Computed values

A freestanding sheet of H₂FeO₂ (space group P3̄m1) (2-layer) was studied in r²SCAN+rVV10, where its electron affinity χ equals 1.03 eV.
A freestanding sheet of TiSn₂S₆ was studied in DFT-PBE, where its electron affinity χ equals 5.85 eV.
a (111)-oriented vacancy-ordered double perovskite cesium tellurium iodide surface (d_slab = 6.7 Å) was studied in HSE06@PBE, where its electron affinity χ equals 3.87 eV.
The (11-20) surface of Al2PAs (space group R3m) (3.9 Å film) was studied in DFT-PBEsol, where its electron affinity χ equals 3.82 eV.
A freestanding sheet of rhombohedral boron nitride (5-layer) was studied in HSE06@PBE (remark: doubtful), where its electron affinity χ equals 0.89 eV. In experiments on BN (cubic, F-43m), the electron affinity is -0.3 eV.
The (0001) facet of akimotoite (magnesium metasilicate) (d_slab = 13.7 Å) was studied in PBEsol+D3, where its electron affinity χ equals 0.78 eV.
A freestanding sheet of SnPtSSe₃ (space group Pm) (2-layer) was studied in DFT (LDA) (remark: doubtful), where its electron affinity χ equals 4.80 eV.
Within DFT (LDA), the (100) surface of MgGeO3 (space group C2/m) (21.3 Å film) is found to have an electron affinity χ of 4.80 eV.
a (112̄0)-oriented BaCaF₄ surface (space group R3̄m) (d_slab = 4.1 Å) was studied in PW91, where its electron affinity χ equals 1.20 eV.
The (100) surface of AlGaN2 (space group P-4m2) (11.0 Å film) was studied in PBE0, where its electron affinity χ equals 2.70 eV.
A freestanding sheet of Pd₂TeSeS₂ was studied in DFT-PBE (remark: doubtful), where its electron affinity χ equals 4.05 eV.
The (0001) surface of GaAlO3 (space group R-3) (17.9 Å film) was studied in DFT (LDA), where its electron affinity χ equals 3.45 eV.
Within DFT-PBEsol, the (010) facet of brookite (titanium dioxide) (d_slab = 9.2 Å) is found to have an electron affinity χ of 5.33 eV. In experiments on TiO2 (rutile, P42/mnm), the electron affinity is 4 eV (single crystal, derived from Au barrier height, assuming effective mass 9 m0, Au Schottky barrier).
The (100) surface of HInO2 (space group Pmn21) (6.6 Å film) was studied in HSE06@PBE, where its electron affinity χ equals 4.72 eV.
A freestanding sheet of HgSbSe₂S was studied in DFT-PBEsol (remark: doubtful), where its electron affinity χ equals 4.85 eV.
a (100)-oriented tetragonal hafnium oxide surface (d_slab = 3.6 Å) was studied in vdW-DF-cx, where its electron affinity χ equals 2.26 eV. As measured, HfO2 (phase not stated) has an electron affinity of 2.7 eV.
Within DFT-PBEsol, a (010)-oriented Ge₂SiN₄ surface (space group P2₁/m) (d_slab = 6.0 Å) is found to have an electron affinity χ of 4.88 eV.
a (112̄0)-oriented Sn₃Si surface (space group P3m1) (8.8 Å layer with hydrogen surface passivation) was studied in PBE+D3(BJ), where its electron affinity χ equals 3.50 eV.
Within HSE06@PBE, a (001)-oriented GeSi₂N₄ surface (space group P2₁/m) (d_slab = 13.6 Å) is found to have an electron affinity χ of 3.58 eV.
a (001)-oriented scheelite-type strontium tungstate surface (d_slab = 5.9 Å) was studied in DFT-PBEsol, where its electron affinity χ equals 2.54 eV.
A neutral hafnium vacancy (next to 1 S and 5 Se) in a sheet of HfSSe (supercell size: 27 atoms) was studied in DFT (LDA) (remark: doubtful), where its electron affinity χ equals 5.10 eV.
Within DFT-r2SCAN, a (010)-oriented HfMoAs₂ surface (space group Imm2) (d_slab = 3.5 Å) is found to have an electron affinity χ of 5.13 eV.
The (010) facet of bismuth selenochloride (BiSeCl) (space group Pnma) (d_slab = 8.3 Å) was studied in DFT-PBE, where its electron affinity χ equals 3.84 eV.
Within vdW-DF-cx, a sheet of W2SeTe3 (space group Pm) (1 layer) (remark: doubtful) is found to have an electron affinity χ of 4.52 eV.